Relaxed structures from a DFT study of SiH3OCH3 adsorbed on Si-terminated HfSi(210) (axes b < c < a)

They can include metastable forms and reference structures, such as a clean host or a free molecule. Learned potentials proposed many of the starting structures, and made any amorphous part.

A slab (CH6Hf24OSi25), relaxed in rev-vdW-DF2 with the first 20 atoms held:
57
Lattice="11.48 0 0 -4.7718 9.3161 0 0 0 22.5" pbc="T T F"
Si 0.788 1.233 6
Si 4.815 4.577 6
Si -1.598 5.891 6
Si 2.429 9.235 6
Hf 9.566 1.217 6.156
Hf 3.223 2.393 6.156
Hf 7.18 5.875 6.156
Hf 0.837 7.051 6.156
Hf 6.514 2.595 6.669
Hf 0.172 3.771 6.669
Hf 4.129 7.253 6.669
Hf -2.214 8.428 6.669
Si 4.923 0.411 6.825
Si 8.95 3.754 6.825
Si 2.537 5.069 6.825
Si 6.564 8.412 6.825
Si 2.329 3.303 8.543
Si 7.395 4.618 8.543
Si -0.057 7.961 8.543
Si 5.009 9.276 8.543
Hf 0.738 1.111 8.756
Hf 4.685 4.61 8.759
Hf -1.642 5.768 8.755
Hf 2.293 9.268 8.757
Hf 4.037 1.342 9.236
Hf 9.167 2.481 9.248
Hf 1.648 6.001 9.232
Hf 6.792 7.149 9.249
Si 0.073 3.762 9.346
Si 4.069 7.183 9.35
Si 6.455 2.527 9.386
Si -2.305 8.426 9.353
Hf 2.235 3.345 11.168
Hf 7.371 4.541 11.188
Hf 4.991 9.189 11.187
Si -0.152 2.088 11.338
Si -2.55 6.74 11.309
Si 2.588 7.943 11.3
Hf -0.152 8.032 11.28
Si 4.962 3.321 11.354
Hf 1.564 0.087 11.62
Hf -0.787 4.755 11.626
Hf 4.365 5.897 11.62
Hf 6.729 1.218 11.789
Si 3.895 1.26 12.012
Si 9.059 2.571 12.044
Si 1.639 5.821 12.032
Si 6.658 7.2 12.072
H -0.442 7.761 13.208
Si 0.617 8.871 13.832
O 6.604 0.91 13.882
H 1.487 7.881 14.553
H 4.414 0.133 14.813
H 8.06 1.992 14.861
C 7.429 1.112 15.041
H 8.061 0.226 15.204
H 6.784 1.279 15.916

A slab (CH6Hf24OSi25), relaxed in rev-vdW-DF2 with the first 20 atoms held:
57
Lattice="11.48 0 0 -4.7718 9.3161 0 0 0 22.5" pbc="T T F"
Si 0.788 1.233 6
Si 4.815 4.577 6
Si -1.598 5.891 6
Si 2.429 9.235 6
Hf 9.566 1.217 6.156
Hf 3.223 2.393 6.156
Hf 7.18 5.875 6.156
Hf 0.837 7.051 6.156
Hf 6.514 2.595 6.669
Hf 0.172 3.771 6.669
Hf 4.129 7.253 6.669
Hf -2.214 8.428 6.669
Si 4.923 0.411 6.825
Si 8.95 3.754 6.825
Si 2.537 5.069 6.825
Si 6.564 8.412 6.825
Si 2.329 3.303 8.543
Si 7.395 4.618 8.543
Si -0.057 7.961 8.543
Si 5.009 9.276 8.543
Hf 0.744 1.11 8.755
Hf 4.679 4.61 8.757
Hf -1.647 5.769 8.756
Hf 2.299 9.268 8.759
Hf 4.034 1.342 9.232
Hf 9.178 2.491 9.249
Hf 1.651 6 9.236
Hf 6.781 7.139 9.248
Si 6.455 2.525 9.35
Si -2.313 8.42 9.346
Si 0.081 3.768 9.353
Si 4.07 7.185 9.386
Hf 7.377 4.531 11.187
Hf -0.151 8.003 11.168
Hf 4.986 9.198 11.188
Si -0.164 2.082 11.31
Si 4.974 3.284 11.3
Hf 2.235 3.374 11.28
Si -2.538 6.746 11.338
Si 2.577 7.979 11.353
Hf 1.599 0.096 11.626
Hf 6.75 1.239 11.619
Hf -0.822 4.745 11.62
Hf 4.343 5.875 11.789
Si 4.025 1.162 12.031
Si 1.51 5.917 12.011
Si 6.673 7.228 12.044
Si 9.043 2.542 12.072
H 1.947 3.102 13.208
Si 3.005 4.213 13.832
O 4.222 5.567 13.882
H 3.873 3.223 14.556
H 2.031 4.794 14.812
H 5.665 6.657 14.871
C 5.047 5.766 15.041
H 5.691 4.887 15.193
H 4.401 5.912 15.92

A slab (CH6Hf24OSi25), relaxed in rev-vdW-DF2 with the first 20 atoms held:
57
Lattice="11.48 0 0 -4.7718 9.3161 0 0 0 22.5" pbc="T T F"
Si 0.788 1.233 6
Si 4.815 4.577 6
Si -1.598 5.891 6
Si 2.429 9.235 6
Hf 9.566 1.217 6.156
Hf 3.223 2.393 6.156
Hf 7.18 5.875 6.156
Hf 0.837 7.051 6.156
Hf 6.514 2.595 6.669
Hf 0.172 3.771 6.669
Hf 4.129 7.253 6.669
Hf -2.214 8.428 6.669
Si 4.923 0.411 6.825
Si 8.95 3.754 6.825
Si 2.537 5.069 6.825
Si 6.564 8.412 6.825
Si 2.329 3.303 8.543
Si 7.395 4.618 8.543
Si -0.057 7.961 8.543
Si 5.009 9.276 8.543
Hf 0.744 1.11 8.755
Hf 4.679 4.609 8.757
Hf -1.647 5.769 8.756
Hf 2.299 9.268 8.759
Hf 4.034 1.343 9.232
Hf 9.178 2.491 9.249
Hf 1.651 6 9.236
Hf 6.781 7.139 9.248
Si 6.455 2.524 9.35
Si -2.313 8.42 9.346
Si 0.082 3.768 9.353
Si 4.07 7.185 9.387
Hf 7.377 4.531 11.186
Hf -0.15 8.003 11.168
Hf 4.986 9.199 11.188
Si -0.164 2.082 11.309
Si 4.974 3.284 11.298
Hf 2.235 3.373 11.28
Si -2.537 6.746 11.338
Si 2.577 7.979 11.354
Hf 1.599 0.097 11.625
Hf 6.751 1.239 11.62
Hf -0.821 4.745 11.62
Hf 4.344 5.875 11.79
Si 4.025 1.162 12.032
Si 1.511 5.918 12.013
Si 6.673 7.229 12.043
Si 9.044 2.542 12.072
H 1.942 3.103 13.209
Si 3.004 4.209 13.832
O 4.227 5.559 13.883
H 3.872 3.216 14.55
H 2.032 4.791 14.813
H 5.71 6.611 14.853
C 5.082 5.728 15.025
H 5.717 4.837 15.149
H 4.46 5.87 15.921

A slab (CH6Hf24OSi25), relaxed in rev-vdW-DF2 with the first 20 atoms held:
57
Lattice="11.48 0 0 -4.7718 9.3161 0 0 0 22.5" pbc="T T F"
Si 0.788 1.233 6
Si 4.815 4.577 6
Si -1.598 5.891 6
Si 2.429 9.235 6
Hf 9.566 1.217 6.156
Hf 3.223 2.393 6.156
Hf 7.18 5.875 6.156
Hf 0.837 7.051 6.156
Hf 6.514 2.595 6.669
Hf 0.172 3.771 6.669
Hf 4.129 7.253 6.669
Hf -2.214 8.428 6.669
Si 4.923 0.411 6.825
Si 8.95 3.754 6.825
Si 2.537 5.069 6.825
Si 6.564 8.412 6.825
Si 2.329 3.303 8.543
Si 7.395 4.618 8.543
Si -0.057 7.961 8.543
Si 5.009 9.276 8.543
Hf 2.302 9.277 8.748
Hf 0.73 1.105 8.768
Hf 4.689 4.615 8.76
Hf -1.648 5.77 8.752
Hf 4.031 1.335 9.241
Hf 9.172 2.481 9.244
Hf 1.642 5.995 9.23
Hf 6.794 7.135 9.242
Si 0.072 3.763 9.342
Si 6.448 2.527 9.389
Si 4.07 7.19 9.363
Si -2.314 8.419 9.35
Hf 2.245 3.35 11.179
Hf 7.366 4.546 11.178
Hf -0.147 8.003 11.175
Si -2.528 6.742 11.339
Si 2.552 7.959 11.291
Hf 4.964 9.204 11.283
Si -0.141 2.105 11.355
Si 4.957 3.322 11.362
Hf 1.588 0.089 11.63
Hf -0.771 4.777 11.615
Hf 4.362 5.893 11.624
Hf 6.765 1.229 11.782
Si 3.962 1.198 12.04
Si 9.07 2.653 11.999
Si 6.674 7.165 12.035
Si 1.618 5.869 12.065
H 5.358 9.112 13.198
Si 8.693 0.328 13.824
O 7.002 0.984 13.876
H 3.593 8.366 14.546
H 9.323 1.278 14.796
H 5.224 1.346 14.852
C 6.184 0.852 15.049
H 1.246 9.102 15.266
H 6.693 1.333 15.898

A slab (CH6Hf24OSi25), relaxed in rev-vdW-DF2 with the first 20 atoms held:
57
Lattice="11.48 0 0 -4.7718 9.3161 0 0 0 22.5" pbc="T T F"
Si 0.788 1.233 6
Si 4.815 4.577 6
Si -1.598 5.891 6
Si 2.429 9.235 6
Hf 9.566 1.217 6.156
Hf 3.223 2.393 6.156
Hf 7.18 5.875 6.156
Hf 0.837 7.051 6.156
Hf 6.514 2.595 6.669
Hf 0.172 3.771 6.669
Hf 4.129 7.253 6.669
Hf -2.214 8.428 6.669
Si 4.923 0.411 6.825
Si 8.95 3.754 6.825
Si 2.537 5.069 6.825
Si 6.564 8.412 6.825
Si 2.329 3.303 8.543
Si 7.395 4.618 8.543
Si -0.057 7.961 8.543
Si 5.009 9.276 8.543
Hf 0.74 1.111 8.754
Hf 4.689 4.621 8.751
Hf -1.658 5.765 8.77
Hf 2.301 9.28 8.758
Hf 4.026 1.334 9.223
Hf 9.18 2.478 9.243
Hf 1.643 5.998 9.244
Hf 6.788 7.143 9.255
Si -2.313 8.417 9.349
Si 6.453 2.534 9.369
Si 0.074 3.764 9.352
Si 4.057 7.194 9.369
Hf 2.245 3.345 11.178
Hf -0.14 8.002 11.182
Hf 4.98 9.206 11.183
Si -0.138 2.084 11.34
Si 4.937 3.309 11.297
Hf 7.343 4.54 11.273
Si -2.529 6.751 11.378
Si 2.567 7.985 11.356
Hf 1.611 0.111 11.622
Hf 6.749 1.248 11.649
Hf -0.778 4.753 11.638
Hf 4.39 5.888 11.689
Si 4.001 1.208 12.047
Si 9.069 2.526 12.04
Si 6.668 7.296 12.022
Si 1.605 5.859 12.062
H 7.528 4.386 13.231
Si 6.099 4.959 13.738
H 4.574 5.592 13.651
O 5.706 3.504 14.474
H 3.635 3.516 14.775
H 6.591 5.907 14.788
C 4.578 3.369 15.333
H 4.588 2.351 15.747
H 4.614 4.094 16.164
